Simulation summary

Ag2BeSiTe4 in I-4 was studied in r2SCAN + SOC, where its valence split off energy equals 0.68 eV, its valence spin splitting equals 41 meV, its valence spin splitting coefficient α equals 0.63 eV Å, its conduction spin splitting equals 4 meV and its conduction spin splitting coefficient α equals 0.25 eV Å.